Crystal, Space group, Case, Theory, Remark, Result
monoclinic LaAs5, P2_1/m, "neutral lanthanum vacancy (VLa), 36-atom cell, As-rich", LDA, doubtful: it includes the strain energy of another functional's geometry, ΔE_f 2.00 eV
Nb5In, P4/mmm, "neutral In vacancy, 24-atom cell, In-rich", MACE-MPA-0 (machine-learned potential), -, ΔE_f 2.35 eV
monoclinic ZrNbTe4, C2/m, -, HSEsol, -, computed band gap 0.00 eV
Ti4Mo3Al9, P4/mmm, "neutral Ti vacancy (site 2 of 3), 32-atom cell", vdW-DF-cx, -, electronic DOS in a window of about ±0.4 eV centered on the Fermi energy 0.657 states/eV per atom
LaCoNiAs2, Cmme, "Ga substituting for As (4-fold site), 1 in 12", HSE06, -, substitution energy 1.11 eV
SnSi3, C2/m, "Ga substituting for Sn, 12.5% Ga", r²SCAN+rVV10, -, electronic DOS in a window of about ±0.4 eV centered on the Fermi energy 0.120 states/eV per atom
cubic Cs2WBr6(111) surface, Fm-3m, 6.1 Å film, optB88-vdW, -, E_vac − E_F 4.16 eV
Cu8Si, I4/mmm, "(100) surface, 3.8 Å film", r²SCAN, -, E_vac − E_F 4.17 eV
orthorhombic Ag5Cu, Amm2, -, PBEsol, -, electronic DOS in a window of about ±0.4 eV centered on the Fermi energy 0.281 states/eV per atom
orthorhombic AuAg2, Immm, -, HSE06, -, computed band gap 0.00 eV
orthorhombic Ti3Ir2CoIn2Al, Amm2, -, MS-PBEl, -, net magnetization 0.04 μB per atom
β-MoGe2, -, "manganese on the germanium site (MnGe), 1 in 18", PET-OMat-S (machine-learned potential), -, substitution energy 1.00 eV
monoclinic Au3O4, P2_1/c, -, r²SCAN, -, lattice parameter a 3.930 Å; b-axis lattice constant 9.101 Å; unit-cell parameter c 5.696 Å; ρ 11.10 g/cc; average nearest-neighbor distance 2.035 Å; conventional-cell β 105.8 °
monoclinic CsPdBr3(010) surface, C2/m, 5.4 Å film, HSE12+SOC, -, ionization potential 7.46 eV
trigonal Hf4TiS4Se6, P3m1, "neutral sulfur vacancy (VS) (site 1 of 4), 45-atom cell, from the pure elements", PET-OMat-S+D3(BJ) (machine-learned potential), -, ΔE_f 3.93 eV
Mn2CoZn, F-43m, "(110) surface, 8.0 Å film", r²SCAN, doubtful, E_vac − E_F 4.39 eV